First-principles data

TiNb2TaC4 (P2/m), +4.5% [100] uniaxial strain, lateral dimensions fixed by r²SCAN -> mean distance to the nearest neighbour 2.232 Å, shortest distance from Nb to its first shell of neighbours 2.248 Å, longest distance from Nb to its first shell of neighbours 2.301 Å
Ta2NbMoC4 (Cm), +1.6% (001) biaxial strain by PET-OMAD-S (machine-learned potential) -> volume 11.0 Å³/atom
SrGe6N8 (Imm2), keeping the SrSi6N8 lattice by r²SCAN -> mean distance to the nearest neighbour 1.834 Å, mean distance from the Ge site to its first shell of neighbours 1.798 Å
K2NiO2 (I4/mmm), -3% (001) biaxial strain by PBE+U -> largest spin moment on one atom 1.593 μB, energy relative to the unstrained cell 6.661 meV/atom, mean in-plane stress, positive in tension -1.813 GPa